First-principles data

scalar-relativistic PBE0 run on an isolated pair of neutral Ne and Tc atoms, lowest electronic state found, head-on collision, by centre-of-mass energy (remark: not checked against measurements) finished: minimum interatomic separation R_min in a collision at 1 eV = 2.071 Å, minimum interatomic separation R_min in a collision at 3 eV = 1.775 Å, minimum interatomic separation R_min in a collision at 10 eV = 1.459 Å, minimum interatomic separation R_min in a collision at 30 eV = 1.199 Å, minimum interatomic separation R_min in a collision at 100 eV = 0.908 Å, minimum interatomic separation R_min in a collision at 300 eV = 0.679 Å
scalar-relativistic CCSD(T) run on silver–antimony neutral-atom pair in isolation, lowest state found, impact parameter b = 0, vs. E_cm (remark: not checked against measurements) finished: minimum interatomic separation R_min in a collision at 1000 eV = 0.720 Å
scalar-relativistic LDA run on aluminum–silicon neutral-atom pair in isolation, lowest state found, impact parameter b = 0, vs. E_cm (remark: not checked against measurements) finished: minimum interatomic separation R_min in a collision at 1 eV = 1.704 Å, minimum interatomic separation R_min in a collision at 3 eV = 1.609 Å, minimum interatomic separation R_min in a collision at 10 eV = 1.409 Å, minimum interatomic separation R_min in a collision at 30 eV = 1.129 Å, minimum interatomic separation R_min in a collision at 100 eV = 0.817 Å, minimum interatomic separation R_min in a collision at 300 eV = 0.597 Å
scalar-relativistic CCSD(T) run on iron–cobalt neutral-atom pair in isolation, lowest state found, impact parameter b = 0, vs. E_cm (remark: not checked against measurements) finished: minimum interatomic separation R_min in a collision at 10 eV = 1.348 Å, minimum interatomic separation R_min in a collision at 30 eV = 1.126 Å, minimum interatomic separation R_min in a collision at 100 eV = 0.908 Å, minimum interatomic separation R_min in a collision at 1000 eV = 0.517 Å, minimum interatomic separation R_min in a collision at 3000 eV = 0.3649 Å